DFT results

According to DFT-PBEsol, Fe1 Ir2 Ni8 (No. 12) has a lowest optical phonon at the zone centre (negative if imaginary) of 120.5 cm⁻¹.

According to SevenNet-l3i5 (machine-learned potential), Co2 Ni1 Rh1 (No. 99) has a lowest optical phonon at the zone centre (negative if imaginary) of 106.7 cm⁻¹.

At the PET-MAD-S 1.6 (machine-learned potential) level, Ru1 Sc2 Zn2 (No. 139) (remark: doubtful: it relaxed to a cell whose proportions differ from the given one's by over 8%) shows a lowest optical phonon at the zone centre (negative if imaginary) of 106.3 cm⁻¹.

According to MACE-MPA-0 (machine-learned potential), Mo1 Si2 Ta2 (No. 127) has a lowest optical phonon at the zone centre (negative if imaginary) of 78.84 cm⁻¹.

According to PET-OMAD-S (machine-learned potential), Mg2 P1 Ru2 (No. 127) has a lowest optical phonon at the zone centre (negative if imaginary) of 103.0 cm⁻¹.

At the PET-OMAD-S (machine-learned potential) level, Ag1 Au1 Sc1 Y1 (No. 99) shows a lowest optical phonon at the zone centre (negative if imaginary) of 76.68 cm⁻¹.

At the PET-OMAD-S (machine-learned potential) level, As2 Ca1 Rh1 Ru1 (No. 119) (remark: doubtful: it relaxed to a cell whose proportions differ from the given one's by over 8%) shows a lowest optical phonon at the zone centre (negative if imaginary) of 129.5 cm⁻¹.

At the DFT-PBEsol level, Mn2Rh3Ge (Cmmm) shows a lowest optical phonon at the zone centre (negative if imaginary) of 100.8 cm⁻¹.

According to MACE-MPA-0+D3(BJ) (machine-learned potential), Cl4 Cu2 K1 Li1 (No. 23) has a lowest optical phonon at the zone centre (negative if imaginary) of 53.56 cm⁻¹.

At the SevenNet-l3i5 (machine-learned potential) level, N6 Sc1 Zr5 (No. 12) shows a lowest optical phonon at the zone centre (negative if imaginary) of 139.3 cm⁻¹.

According to PET-MAD-S 1.6+D3(BJ) (machine-learned potential), At2 Cd1 (No. 166) has a lowest optical phonon at the zone centre (negative if imaginary) of 39.27 cm⁻¹.

At the DFT (LDA) level, Ca1 Mg1 P1 (No. 139) shows a lowest optical phonon at the zone centre (negative if imaginary) of 141.8 cm⁻¹.

At the PET-OMAD-S (machine-learned potential) level, Sn1 Y4 Zn3 (No. 166) shows a lowest optical phonon at the zone centre (negative if imaginary) of 73.73 cm⁻¹.

According to rVV10, Ca1 O3 Sn2 (No. 62) has a lowest optical phonon at the zone centre (negative if imaginary) of 20.31 cm⁻¹.

According to PET-OMat-S (machine-learned potential), BeZn3S4 (I-42m) has a lowest optical phonon at the zone centre (negative if imaginary) of 102.0 cm⁻¹.

At the DFT-PBEsol level, Co2AuCuSn4 (P-3m1) shows a lowest optical phonon at the zone centre (negative if imaginary) of 69.77 cm⁻¹.

At the DFT-PBEsol level, Ag5 Al2 (No. 139) shows a lowest optical phonon at the zone centre (negative if imaginary) of 61.55 cm⁻¹.

At the DFT-PBEsol level, Ru6 Sc5 Zr1 (No. 71) shows a lowest optical phonon at the zone centre (negative if imaginary) of 119.4 cm⁻¹.

According to DFT-PBEsol, Au6InSn3 (Cmc21) has a lowest optical phonon at the zone centre (negative if imaginary) of 15.74 cm⁻¹.

According to DFT-PBEsol, Al5 Cu2 Ir2 Ni1 (No. 38) has a lowest optical phonon at the zone centre (negative if imaginary) of 26.60 cm⁻¹.

According to PET-MAD-S 1.6 (machine-learned potential), Mg2 Ra1 S3 (No. 71) has a lowest optical phonon at the zone centre (negative if imaginary) of 65.17 cm⁻¹.

According to DFT-PBEsol, As1 I6 Mn1 Tl1 (No. 149) has a lowest optical phonon at the zone centre (negative if imaginary) of 23.09 cm⁻¹.

According to DFT-PBEsol, Ti3Ru2 (P4/mmm) has a lowest optical phonon at the zone centre (negative if imaginary) of 67.24 cm⁻¹.

According to DFT-r2SCAN, Co4 Sc5 Sn1 (No. 123) (remark: doubtful: it relaxed to a cell whose proportions differ from the given one's by over 8%) has a lowest optical phonon at the zone centre (negative if imaginary) of 61.54 cm⁻¹.